DFT results

K2 Mo1 O3 S1 [C2/m, monoclinic], neutral sulfur vacancy, simulation box of 28 atoms
functional: hybrid DFT (HSE06)
computed largest energy gap near the Fermi level: 2.230 eV
computed occupied-unoccupied gap: 2.230 eV

As1 Sb1 Te3 [C2/m, monoclinic], silicon substituting for antimony, 1 of 6 replaced
functional: HSE06+D3(BJ)
computed largest energy gap near the Fermi level: 0.245 eV
computed occupied-unoccupied gap: 0.000 eV

tetragonal KNbO$_{3}$
functional: TM
computed largest energy gap near the Fermi level: 1.668 eV
computed occupied-unoccupied gap: 1.668 eV

La1 Sc1 Se4 Tl2 [P2/m, monoclinic]
functional: HSE06+SOC
computed largest energy gap near the Fermi level: 1.390 eV
computed occupied-unoccupied gap: 1.390 eV

Sc7GaN8 [C2/m], neutral Sc vacancy (site 4 of 4), 32-atom cell
functional: hybrid DFT (HSE06)
remark: doubtful: the moment doesn't fit the electron count, so bands are partly filled on this k-mesh
computed largest energy gap near the Fermi level: 1.184 eV
computed occupied-unoccupied gap: 0.000 eV
net spin magnetization integrated over the cell: 2 μ_B
max. atomic spin moment m$_{s}$: 0.368 μ_B

Sc5InN6 [Pmmm]
functional: LAK
computed largest energy gap near the Fermi level: 1.061 eV
computed occupied-unoccupied gap: 1.061 eV

rhombohedral BiAlO3 [R3c], Ga substituting for Bi, 1 in 8
functional: DFT (PBEsol)
computed largest energy gap near the Fermi level: 2.824 eV
computed occupied-unoccupied gap: 2.824 eV

Se2 W1, scandium substituting for tungsten in a sheet, with 8.33% scandium
functional: DFT (PBEsol)
computed largest energy gap near the Fermi level: 1.127 eV
computed occupied-unoccupied gap: 0.000 eV